Simulation summary

According to LAK, tetragonal Ag3Ti in I4/mmm, No. 139 has a magnetization M of 0.23 Bohr magnetons per atom.
According to GGA-PBEsol, tetragonal In2Ti in P4/mmm, No. 123 has a magnetization M of 0.16 Bohr magnetons per atom.